Simulation summary

Within r²SCAN ΔSCF on r²SCAN+rVV10 geometries, a Si atom (in a molecule with no bond to the surface; bonded to H and 3 N) of intact adsorbed SiH(NMe2)3 on (101)-oriented α-cristobalite SiO2 with surface concentrations of 2.4 × 10¹⁴ OSi(CH3)3/cm² and 2.4 × 10¹⁴ OH/cm² (coverage 0.61 per nm²) (remark: its lab check passed, but had no case like this; one of several forms of this termination) is found to have a Si 2p3/2 BE (vs. E_vac of the adsorbate-free surface, one-point calibration to experiment) of 105.85 eV, a Si 2p3/2 chemical shift referenced to the substrate's own Si 2p3/2 line of -1.99 eV, an initial-state contribution to the Si 2p3/2 core-level shift relative to the substrate peak of -1.54 eV and a relaxation contribution to the Si 2p3/2 chemical shift with respect to the substrate peak of -0.45 eV.